Simulation summary

At the r²SCAN+rVV10 level, monoclinic PuRb₂Se₃ (C2/m) shows a mean Bader basin volume (Rb) of 28.7 Å³, a mean Bader basin volume (Pu) of 20.8 Å³ and a mean Bader basin volume (Se) of 39.7 Å³. According to r²SCAN+rVV10, monoclinic Y₂CeI₆ (C2/m) has a mean Bader basin volume (Ce) of 25.9 Å³, a mean Bader basin volume (Y) of 18.2 Å³ and a mean Bader basin volume (I) of 45.9 Å³. According to r2SCAN, monoclinic Pd₇Ba₃Ge₄ (C2/m) has a mean Bader basin volume (Ba) of 25.9 Å³, a mean Bader basin volume (Pd) of 21.4 Å³ and a mean Bader basin volume (Ge) of 20.2 Å³. According to r2SCAN, trigonal W₃V₈Zr (P3m1) has a mean Bader basin volume (Zr) of 13.7 Å³, a mean Bader basin volume (V) of 12.4 Å³ and a mean Bader basin volume (W) of 21.0 Å³. According to r²SCAN+rVV10, orthorhombic Au₂BaSiTe₄ (I222) has a mean Bader basin volume (Ba) of 29.9 Å³, a mean Bader basin volume (Au) of 28.5 Å³, a mean Bader basin volume (Si) of 16.0 Å³ and a mean Bader basin volume (Te) of 38.9 Å³. According to r2SCAN, tetragonal InPd₇S₂ (I4/mmm) has a mean Bader basin volume (Pd) of 16.5 Å³, a mean Bader basin volume (In) of 14.8 Å³ and a mean Bader basin volume (S) of 14.4 Å³. At the r²SCAN+rVV10 level, monoclinic Mn₅CoSe₁₂ (C2/m) shows a mean Bader basin volume (Co) of 10.2 Å³, a mean Bader basin volume (Mn) of 10.1 Å³ and a mean Bader basin volume (Se) of 25.9 Å³. According to r2SCAN, Sr2NiAuSn4 (Amm2) has a mean Bader basin volume (Sr) of 20.3 Å³, a mean Bader basin volume (Ni) of 18.1 Å³, a mean Bader basin volume (Au) of 28.9 Å³ and a mean Bader basin volume (Sn) of 29.9 Å³. According to r²SCAN+U+rVV10, monoclinic TiPaCl₆ (C2/m) has a mean Bader basin volume (Pa) of 19.7 Å³, a mean Bader basin volume (Ti) of 11.6 Å³ and a mean Bader basin volume (Cl) of 30.7 Å³. According to r²SCAN+rVV10, monoclinic NpNaKSe₃ (P2₁/m) has a mean Bader basin volume (K) of 20.7 Å³, a mean Bader basin volume (Na) of 10.1 Å³, a mean Bader basin volume (Np) of 20.8 Å³ and a mean Bader basin volume (Se) of 38.9 Å³. According to r2SCAN, rhombohedral CrAgSe₂ (R3m) has a mean Bader basin volume (Ag) of 22.7 Å³, a mean Bader basin volume (Cr) of 10.7 Å³ and a mean Bader basin volume (Se) of 25.7 Å³. According to r2SCAN, tetragonal HfZnN₂ (I4₁/amd) has a mean Bader basin volume (Zn) of 9.8 Å³, a mean Bader basin volume (Hf) of 10.1 Å³ and a mean Bader basin volume (N) of 12.8 Å³. At the r²SCAN+U level, CaMg14TiO16 (Pmmm) shows a mean Bader basin volume (Ca) of 9.6 Å³, a mean Bader basin volume (Mg) of 4.6 Å³, a mean Bader basin volume (Ti) of 9.5 Å³ and a mean Bader basin volume (O) of 14.3 Å³. According to r2SCAN, RbAgSO4 (P31c) has a mean Bader basin volume (Rb) of 26.2 Å³, a mean Bader basin volume (Ag) of 22.5 Å³, a mean Bader basin volume (S) of 3.6 Å³ and a mean Bader basin volume (O) of 16.2 Å³. According to r²SCAN+rVV10, BaAg2GeTe3S (P1) has a mean Bader basin volume (Ag) of 22.6 Å³, a mean Bader basin volume (Ba) of 28.9 Å³, a mean Bader basin volume (Ge) of 17.4 Å³, a mean Bader basin volume (Te) of 39.5 Å³ and a mean Bader basin volume (S) of 28.3 Å³. At the r2SCAN level, orthorhombic AgMg₂La₃ (Cmmm) shows a mean Bader basin volume (La) of 30.2 Å³, a mean Bader basin volume (Mg) of 28.1 Å³ and a mean Bader basin volume (Ag) of 33.9 Å³. At the r2SCAN level, monoclinic Sn₃Nb₄Sc₂C₃ (C2/c) shows a mean Bader basin volume (Sc) of 10.3 Å³, a mean Bader basin volume (Nb) of 14.5 Å³, a mean Bader basin volume (Sn) of 26.1 Å³ and a mean Bader basin volume (C) of 13.1 Å³. At the r²SCAN+rVV10 level, BaAg6Te4 (Cm) shows a mean Bader basin volume (Ag) of 21.7 Å³, a mean Bader basin volume (Ba) of 28.2 Å³ and a mean Bader basin volume (Te) of 34.5 Å³. According to r2SCAN, triclinic Al₂CuSe₃S (P1) has a mean Bader basin volume (Cu) of 14.5 Å³, a mean Bader basin volume (Al) of 6.0 Å³, a mean Bader basin volume (Se) of 34.3 Å³ and a mean Bader basin volume (S) of 31.2 Å³. At the r²SCAN+U level, Ni3MnCr2(PO4)6 (R3) shows a mean Bader basin volume (Ni) of 8.2 Å³, a mean Bader basin volume (Mn) of 6.7 Å³, a mean Bader basin volume (Cr) of 8.5 Å³, a mean Bader basin volume (P) of 2.8 Å³ and a mean Bader basin volume (O) of 14.3 Å³. According to r2SCAN, YMoN3 (P21/m) has a mean Bader basin volume (Y) of 14.0 Å³, a mean Bader basin volume (Mo) of 11.2 Å³ and a mean Bader basin volume (N) of 16.6 Å³. According to r2SCAN, orthorhombic Nb₄P₃ (Cmcm) has a mean Bader basin volume (Nb) of 14.0 Å³ and a mean Bader basin volume (P) of 18.7 Å³. At the r2SCAN level, monoclinic NpCa₂N₃ (C2/m) shows a mean Bader basin volume (Ca) of 12.3 Å³, a mean Bader basin volume (Np) of 16.1 Å³ and a mean Bader basin volume (N) of 16.0 Å³. According to r²SCAN+rVV10, monoclinic Nb₂Se₉ (C2/c) has a mean Bader basin volume (Nb) of 13.0 Å³ and a mean Bader basin volume (Se) of 28.5 Å³. According to r2SCAN, cubic RuCo₄Nb (F4̄3m) has a mean Bader basin volume (Nb) of 13.0 Å³, a mean Bader basin volume (Co) of 11.1 Å³ and a mean Bader basin volume (Ru) of 16.6 Å³. At the r2SCAN level, orthorhombic AlY₅Si₅ (Cmcm) shows a mean Bader basin volume (Y) of 16.6 Å³, a mean Bader basin volume (Al) of 16.7 Å³ and a mean Bader basin volume (Si) of 26.6 Å³. According to r2SCAN, Cs2SiO2(OH)2 (P-1) has a mean Bader basin volume (Cs) of 35.0 Å³, a mean Bader basin volume (H) of 1.8 Å³, a mean Bader basin volume (Si) of 3.0 Å³ and a mean Bader basin volume (O) of 18.5 Å³. At the r2SCAN level, CuNi2Te4 (Fd-3m) shows a mean Bader basin volume (Cu) of 17.0 Å³, a mean Bader basin volume (Ni) of 12.4 Å³ and a mean Bader basin volume (Te) of 29.0 Å³. At the r2SCAN level, monoclinic BaCmF₅ (C2/c) shows a mean Bader basin volume (Ba) of 23.4 Å³, a mean Bader basin volume (Cm) of 16.3 Å³ and a mean Bader basin volume (F) of 14.3 Å³. At the r2SCAN level, triclinic Sn₂AlTlF₈ (P1̄) shows a mean Bader basin volume (Tl) of 30.5 Å³, a mean Bader basin volume (Al) of 3.0 Å³, a mean Bader basin volume (Sn) of 23.4 Å³ and a mean Bader basin volume (F) of 14.2 Å³. According to r2SCAN, orthorhombic Ni₃Er₂Si₅ (Ibam) has a mean Bader basin volume (Er) of 14.5 Å³, a mean Bader basin volume (Ni) of 14.2 Å³ and a mean Bader basin volume (Si) of 14.9 Å³. According to r2SCAN, tetragonal Mn₂MoGeN (P4/mbm) has a mean Bader basin volume (Mo) of 14.5 Å³, a mean Bader basin volume (Mn) of 10.6 Å³, a mean Bader basin volume (Ge) of 17.6 Å³ and a mean Bader basin volume (N) of 9.0 Å³.